Computed values

Calculations on outward diffusion of P at the Si-terminated C54-TiSi2(111) surface (axes a < b < c, 1.5 P atoms/nm², from its most stable site up to 2.15 Å deep to that on the surface) with rev-vdW-DF2 (remark: not checked against measurements; the clean surface is partly reconstructed; a host atom moved far off its site; metastable, as a structure with a displaced host atom lies over 1 eV lower; only for the fall into a nearer minimum, so the whole way out may be far slower; the saddle leads to a state with a displaced host atom) yield an attempt frequency at 300 °C of 3.7e+12 s⁻¹.